Simulation summary

| compound | space group | measured | functional | result |
|---|---|---|---|---|
| orthorhombic Ag3Sn | - | superconducting temperature = 1.36 K | isotropic Eliashberg theory in r²SCAN | superconducting temperature by isotropic Eliashberg theory 0.0 K |
| Sr3Nd2Sn4 | P21/c | - | r²SCAN | volume 34.0 Å³/atom |
| 2H delafossite silver aluminum oxide | - | - | r²SCAN+U | energy of formation -2.26 eV/atom |
| NaIn2Ga(011) surface | Pnma | - | r²SCAN+rVV10 | work function 3.25 eV |
| ZrB (zirconium monoboride) | R-3m | - | phonons alone in r²SCAN, at 300 K | mean free path of electrons at 300 K in r2SCAN, with any correction for spin-orbit coupling 11.0 nm; phonon-limited resistivity at 300 K in r2SCAN, with any correction for spin-orbit coupling 17.28 μΩ cm |
| LuBiS3 | R3c | - | r²SCAN | energy of formation -1.35 eV/atom |
| CaMgO2 (calcium magnesium oxide) | P-4m2 | - | GW (G₀W₀@r²SCAN) | calculated band gap 5.29 eV |
| Bi2Ge2S5(0001) surface | P-3m1 | - | r²SCAN+D4 | ionization energy 5.98 eV |
| CdGaSbTe | Pca21 | - | r²SCAN+rVV10 | energy of formation -0.33 eV/atom |
| zinc-blende Ge0.5Si0.5 | - | - | r²SCAN's bands fitted to HSE06's (with spin-orbit coupling) | band gap of the bands used, in HSE06 with spin-orbit coupling 1.03 eV |
| Ta9O21(PO4) | I-4 | - | r²SCAN | net moment 0.00 μB/atom |
| NiTi2(PO4)3 | R-3c | - | r²SCAN+U, harmonic | lowest optical phonon at Γ (negative if imaginary) by r2SCAN+U -253 cm⁻¹; highest phonon at Γ without the LO shift by r2SCAN+U 1080 cm⁻¹; lowest phonon among the waves that double the cell (negative if imaginary) by r2SCAN+U -147 cm⁻¹; most imaginary phonon (negative, or 0 if there is none) by r2SCAN+U -253 cm⁻¹; top of the phonon spectrum by r2SCAN+U 1080 cm⁻¹ |
| Sc3ReB7 | Cmcm | - | r²SCAN | energy of formation -0.81 eV/atom |
| Ag2CdSiSe2S2 | C2 | - | G₀W₀@r²SCAN | complexity factor of the electrons by G0W0 1; electron mass by G0W0, in the lightest direction 0.18 mₑ; electron mass by G0W0, in the heaviest direction 0.21 mₑ; assured complexity factor of the electrons by G0W0 1; assured density-of-states mass of the electrons by G0W0 0.18 mₑ |
| Ni4Si | I4/m | - | linear response in r²SCAN | electron-phonon coupling λ 0.17 |
| Ca4Al2Si2O11 | C2/c | - | r²SCAN+rVV10 | density 3.65 g/cm³; energy above competing phases 28 meV/atom; cohesive energy 6.36 eV/atom |